Calculated properties

When the (10-10) surface of Ba3(BO3)P (space group P63/mmc) (ending in 2 O over Ba2B, from the bulk band edges) is calculated with r²SCAN, the ionization energy is 2.3 eV.